{"compound": "unpassivated β-Si3N4(0001)", "system": "reaction HfCl4 → HfCl3* + Cl* (dissociative adsorption), cell cross-section 1.50 nm² parallel to the surface", "method": "r²SCAN+rVV10", "remark": "other bonds change too; the saddle covers only a later part of the step", "Bader charge of the reacting Si atom at the transition state [e]": 2.96, "Bader charge of the reacting N atom at the transition state [e]": -2.20, "Bader charge of the reacting Hf atom at the transition state [e]": 2.52, "Bader charge of the reacting Cl atom at the transition state [e]": -0.64}
{"compound": "O at the asymmetric 33.6° grain boundary (-2 -13 5)/(-3 -3 2) (Σ33) in bcc Mo", "system": "lowest-energy configuration found, 2.86 solute atoms/nm²", "method": "r2SCAN meta-GGA", "remark": "not checked against measurements", "segregation energy from its most stable site in bulk Mo (negative if bound) (mean per solute atom) [eV]": -2.81}
{"compound": "single-layer GaS covered by an antiparallel PtS2 monolayer in the AbbA BaC arrangement", "system": "registry given bottom first, anions in caps, strained to a shared lattice constant a", "method": "rev-vdW-DF2", "remark": "not checked against measurements", "electrostatic potential step (vacuum above minus below) [mV]": -113.9, "interlayer shear mode of rigid layers [cm-1]": 15.1, "interlayer breathing mode of rigid layers [cm-1]": 30.3}
{"compound": "W(CO)6 adsorbed on Ir(111), with a quarter layer of O in fcc hollows (2×2)", "system": "coverage 0.98 per nm², intact", "method": "rev-vdW-DF2", "remark": "not checked against measurements; at best metastable, as a reacted form is lower in r2SCAN+rVV10", "adsorption energy (negative if bound) [eV]": -0.56}
{"compound": "a-Al2O3 surface, F surface density 7.2 nm⁻²", "system": "reaction Al(Me2amd)2* + F* + H(Me2amd)(g) → Al(Me2amd)3* + HF(g) (Me2amd = N,N'-dimethylacetamidinate) at a top Al atom (originally bonded to 2 O and 2 F), simulation cell with a 1.11 nm² cross-section parallel to the surface", "method": "HSE06-D3(BJ)//r²SCAN+rVV10", "remark": "not checked against measurements; crowded by its periodic images; one patch of a glass that a learned potential made; the surface is metastable, as it has a lower form", "reaction energy of the ligand's uptake [eV]": 0.68}
{"compound": "gaseous Hf(MeCp)(NMe2)2⁻", "system": "singlet, anion of: bis(dimethylamido)(methylcyclopentadienyl)hafnium", "method": "ωB97X-D3(BJ)", "remark": "more diffuse functions might bind the anion more", "shortest Hf-C distance (center to ligand) [Å]": 2.375, "longest Hf-C distance (center to ligand) [Å]": 2.599, "Hf-N distance (center to ligand) [Å]": 2.098, "smallest MeCp-Hf-N angle [degrees]": 115, "largest MeCp-Hf-N angle [degrees]": 132, "N-Hf-N angle [degrees]": 113}
{"compound": "freestanding (011)-oriented Hf0.5Zr0.5O2 thin film 5 cation layers thick, cut from the ferroelectric orthorhombic Pca2_1 phase", "system": "polar c axis, layer-by-layer Hf/Zr ordering, no adsorbates", "method": "r²SCAN+rVV10", "remark": "not checked against measurements; it may have no barrier to the lower form; only metastable", "spacing between cation layers 1 and 2 (counted from the polarization's positive face) [Å]": 1.382, "spacing between cation layers 2 and 3 (counted from the polarization's positive face) [Å]": 1.974, "spacing between cation layers 3 and 4 (counted from the polarization's positive face) [Å]": 1.860, "spacing between cation layers 4 and 5 (counted from the polarization's positive face) [Å]": 1.560}
{"compound": "the gas-phase dissociation Mo(NtBu)2(OH)2⁺ → Mo(NtBu)(OH)2⁺ + NtBu", "method": "ωB97M-V//ωB97X-D3(BJ)", "remark": "not checked against measurements", "dissociation energy at 0 K [eV]": 3.53}
{"compound": "diamond cubic Si", "space_group": "Fd-3m", "system": "Al on Si's site next to a vacancy of Si, net spin 0 μB at charge +1 and 1 μB at charge 0", "method": "DD-r²SCAN", "remark": "such values missed their lab check", "vertical emission energy if radiative (electron capture at charge +1) [eV]": 0.87, "vertical photoionization energy (electron release from charge 0) [eV]": 1.03, "vertical emission energy if radiative (hole capture at charge 0) [eV]": 0.12, "vertical photoionization energy (hole release from charge +1) [eV]": 0.28}
{"compound": "the gas-phase reaction Si(OMe)3(OEt) → Si(OMe)2(OEt) + OMe", "method": "CCSD(T)//PBE0-D3(BJ)", "remark": "not checked against measurements", "bond dissociation enthalpy at 298 K [kJ/mol]": 525.8}
{"compound": "O vacancy with 2 added H atoms near the amorphous Al2O3/amorphous In3GaZn2O8 interface", "system": "d_int = 0.4 Å (in a-In3GaZn2O8, from interface #1)", "method": "r2SCAN meta-GGA", "remark": "one site in one model; the passivant doesn't stay bonded at the defect; this method missed its lab check", "O-H bond length (charge state +4) [Å]": 0.972, "harmonic O-H stretch wavenumber (charge state +4) [cm-1]": 3585, "anharmonic O-H stretch wavenumber (charge state +4) [cm-1]": 3359, "harmonic O-D stretch wavenumber (charge state +4) [cm-1]": 2610, "anharmonic O-D stretch wavenumber (charge state +4) [cm-1]": 2491}
{"compound": "polar orthorhombic Hf0.5Zr0.5O2 (space group 29) with cation-site Gd at 12.5% and compensating O vacancies on 3.12% of the O sublattice", "system": "(001) epitaxial film, -2% biaxial strain, alloy modeled by one Hf14Zr14Gd4O62 SQS", "method": "r²SCAN+rVV10", "mean Born effective charge of Gd [e]": 4.02, "mean Born effective charge of Hf [e]": 5.18, "mean Born effective charge of Zr [e]": 5.29, "mean Born effective charge of O [e]": -2.62}
{"compound": "reaction Al(acac)(CH3)2* → Al(CH3)2* + acac* on Ru(10-15)", "system": "acac: acetylacetonate", "method": "RPBE//rev-vdW-DF2", "remark": "this method puts whole depositions too far uphill", "reaction energy (each species adsorbed separately) [eV]": -0.67}
{"compound": "outward diffusive transport of C at the mixed Al–Co termination of CoAl(110)", "system": "carbon at 1.5 atoms/nm², resurfacing from the most favorable site at most 2.15 Å deep to the most favorable surface site", "method": "r²SCAN+rVV10 + harmonic transition-state theory on rescaled rev-vdW-DF2 geometries and vibrations", "remark": "not checked against measurements; the slab may have a lower magnetic state", "log10 of the rate constant in s⁻¹ (200 °C)": 6.9, "log10 of the rate constant in s⁻¹ (300 °C)": 8.0, "log10 of the rate constant in s⁻¹ (400 °C)": 8.8}
{"compound": "hexagonal GaN", "space_group": "P6_3mc", "system": "Ga-site Cr at an a-type TED, Burgers vector 1/3⟨11-20⟩, line along [0001], glide plane (1-100), core structure: 5/7 ring, one defect per 10.4 Å of line", "method": "r2SCAN meta-GGA", "distance from Cr to its nearest atom (in the bulk, charge +1) [Å]": 1.88, "Löwdin charge of Cr (in the bulk, charge +1) [e]": 1.35, "Hirshfeld moment of Cr (in the bulk, charge +1) [μB]": 1.85}
{"compound": "atomic H adsorbed on 4H-SiC(000-1), with one H on each top C atom", "system": "coverage of 1.02 nm⁻²", "method": "r²SCAN+rVV10", "remark": "not checked against measurements", "adsorption energy (negative if bound) [eV]": -0.08, "adsorption energy (against half a free H2 molecule) [eV]": 2.25}
{"compound": "rupture of the Si–F bond in Si(OH)F2-F by hydrolysis in aqueous medium with HF as promoter", "system": "3 extra explicit H2O, [etchant] = 1 M, associative alternative to the lowest pathway found", "method": "ωB97M-V/C-PCM//B3LYP-D4", "remark": "this method missed its lab check", "Gibbs energy barrier at 25 °C (largest rise from the reactants or any minimum reached first) [kJ/mol]": 66.7}
{"compound": "CN adsorbed on the Ni/Si-terminated NiSi(111) surface", "method": "rev-vdW-DF2", "shortest bond from adsorbate C to surface Si [Å]": 1.85, "C-N bond length within the adsorbate [Å]": 1.17}
{"compound": "gas-phase reaction HfCl3(NHEt) → HfCl3 + NHEt", "method": "a collision-limit estimate on r²SCAN-D4//PBE0-D3(BJ)", "remark": "not checked against measurements", "log10 of an upper bound on the high-pressure rate constant in s⁻¹ (200 °C)": -26.0, "log10 of an upper bound on the high-pressure rate constant in s⁻¹ (300 °C)": -18.2, "log10 of an upper bound on the high-pressure rate constant in s⁻¹ (400 °C)": -12.7}
{"compound": "freestanding (110)-oriented ZrO2 thin film 10 cation layers thick, cut from the ferroelectric orthorhombic Pca2_1 phase", "system": "bare slab, polar direction along c", "method": "LDA on r²SCAN+rVV10 geometries", "remark": "not checked against measurements", "surface energy (mean of both faces) [J/m²]": 1.72, "energy relative to the bulk monoclinic (P21/c) phase [meV per cation]": 439.9, "energy of the crystal that it was cut from relative to the bulk monoclinic (P21/c) phase [meV per cation]": 40.1, "magnitude of the difference between its faces' vacuum levels [eV]": 0.01}
{"compound": "rhombohedral ZnInGaO4", "space_group": "R3m", "system": "chromium incorporated on the gallium sublattice (Cr_{Ga})", "method": "r²SCAN with HSE06 band edges", "remark": "less sure for a partly filled d or f shell; a charge may not be stable; an unsure finite-size correction; the carriers may be the host's own; the host's gap may be too narrow; this method missed its lab check", "transition level above valence band (+3/+2) [eV]": 0.23, "transition level below conduction band (+3/+2) [eV]": 2.80}
{"compound": "gas-phase dissociative ionization e⁻ + In(EtCp)Me2 → In(EtCp)Me⁺ + CH3 + 2 e⁻", "method": "PBE0-D3(BJ)//ωB97X-D3(BJ)", "remark": "not checked against measurements", "thermochemical threshold energy at 0 K [eV]": 8.13}
{"compound": "aqueous oxidation of the Si-Si bond of Si(SiH3)(CH3)(OH)-SiH3 (a cluster model of silicon with carbon) by peracetic acid", "system": "extra explicit H2O: 3, etchant: 1 mol/L, path: alternative to lowest found, mechanism: multistep oxidation", "method": "LC-ωPBE-D3(BJ)/SMD//B3LYP-D4", "remark": "this method missed its lab check", "Gibbs energy barrier at 25 °C (largest rise from the reactants or any minimum reached first) [kJ/mol]": 113.4}
{"compound": "hydrolysis of the Ti–O bond in the TiO2 cluster model TiF3-OTi(OH)3 by H2O in aqueous solution", "system": "pure-water hydrolysis, 3 explicit water molecules added", "method": "r²SCAN-D4/SMD//B3LYP-D4", "remark": "this method missed its lab check; includes the metal's uptake of water; the metal may hold too few waters; forms with a further bridge, which can be much lower, were left out", "Gibbs energy of the reactant complex relative to the separated reactants (25 °C) [kJ/mol]": -46.3, "Gibbs energy of the transition state relative to the separated reactants (Ti-O breaks, 25 °C) [kJ/mol]": 8.7, "Gibbs energy of the product complex relative to the separated reactants (25 °C) [kJ/mol]": -1.5}
{"compound": "amorphous Ta2O5 sandwiched between TiN(001) electrodes with 5.2 additional O atoms/nm²", "system": "O atom (bonded to 2 Ta at 1.81 to 2.03 Å with an angle of 132°; 3.7 Å into the amorphous Ta2O5 from the electrode's outer plane) in a stack", "method": "LAK ΔSCF on r²SCAN geometries", "remark": "atoms' shifts narrowly missed their lab check; one small model of the interface; the shift's zero is unsure by a few tenths of an eV", "core-level O 1s binding-energy shift (relative to the mean line 3 to 5.5 Å from the metal in the amorphous Ta2O5) [eV]": -0.51}
{"compound": "amorphous SiO2 with 4.1 OH per nm²", "system": "reaction O-H* + O-HfBr3* → (O)2HfBr2* + HBr (later ligand exchange; following O-H* + HfBr4 → O-HfBr3* + HBr; the grafted Hf is bonded to one O and one OH of the surface), 1.45 nm² cell", "method": "transition-state theory on ωB97M-V//r²SCAN+rVV10", "remark": "r2SCAN+rVV10 missed its lab check on barriers; one patch of a glass that a learned potential made; the products lie above the transition state", "log10 of the rate constant of crossing the barrier in s⁻¹ (100 °C)": 5.1, "log10 of the rate constant of crossing the barrier in s⁻¹ (200 °C)": 6.8, "log10 of the rate constant of crossing the barrier in s⁻¹ (300 °C)": 7.9, "log10 of the rate constant of crossing the barrier in s⁻¹ (400 °C)": 8.7}
{"compound": "gaseous LaFCl2", "system": "name: dichlorofluorolanthanum", "method": "binary-encounter-Bethe (BEB) theory on Hartree-Fock orbitals with an ωB97M-V threshold", "remark": "not checked against measurements; Hartree-Fock's electronic state may differ from DFT's", "total electron-impact ionization cross section at 100 eV [Å²]": 11.5, "total electron-impact ionization cross section at 200 eV [Å²]": 9.18, "total electron-impact ionization cross section at 500 eV [Å²]": 5.42, "total electron-impact ionization cross section at 1000 eV [Å²]": 3.29}
{"compound": "AlN(0001) slab in which three of every four top aluminum atoms carry NH2 and the fourth carries NH3", "system": "reaction Mo(MeCp)(CO)2(NO) → Mo(MeCp)(CO)(NO)* + CO (Mo(MeCp)(CO)2(NO) = dicarbonyl(methylcyclopentadienyl)(nitrosyl)molybdenum), cell footprint 1.00 nm²", "method": "r²SCAN+rVV10", "remark": "not checked against measurements; the polar slab has an unscreened field", "reaction energy (from the separated reactants to the adsorbed products) [eV]": 0.51, "reaction energy (from the separated reactants to the separated products) [eV]": 0.70, "desorption energy of the gaseous product [eV]": 0.19}
{"compound": "reaction Ti(N(CH3)2)3* → Ti(N(CH3)2)2* + N(CH3)2* on Al-terminated γ-TiAl(110)", "method": "rev-vdW-DF2", "remark": "this method missed its lab check; the program warned about an electronic state", "activation barrier from the adsorbed reactant [eV]": 1.02}
{"compound": "[Ge(OH)5]⁻ + H4SiO4 = [Ge(H3SiO4)(OH)4]⁻ + H2O (aqueous)", "system": "ligand, in any protonation state: silicate", "method": "PBE0-D3(BJ)/SMD//B3LYP-D4 with 12 explicit outer waters", "remark": "not checked against measurements, and ωB97M-V/SMD's mean absolute error on binding constants is 1.8 log units", "log10 of the equilibrium constant at 25 °C": 1.1}
{"compound": "an N dangling bond (backed by two Si and one Ga) near the interface of Si3N4 on the polar faces of GaN", "system": "1.1 Å into the amorphous Si3N4 from interface 1, the Ga face, (0001), of GaN against Si3N4, total charge 0, reaction: N• + H2 → N-H + H", "method": "r2SCAN meta-GGA", "remark": "one path at one site in one model; the released atom ends up bonded, not free; the products have a lower arrangement; not checked against measurements", "reverse barrier [eV]": 1.09, "reaction energy (final less initial state) [eV]": -0.91}
{"compound": "Pca2₁ ZrO2 with Si on 6.25% and Ce on 6.25% of the cation sites", "system": "cell and ions relaxed to zero stress, single Zr28Si2Ce2O64 SQS cell", "method": "r²SCAN+rVV10", "density [g/cm³]": 5.960, "effective polar phonon frequency [cm-1]": 287}